Simulation summary

PBEsol+DMFT gives tetragonal Rb3RhO4 (No. 139) (-3% [100] uniaxial strain, lateral dimensions fixed) a largest instantaneous moment of a d shell of 1.501 μB.